[rSCAN] Ta3NbN4 in C2: volume per atom = 10.9 Å3/atom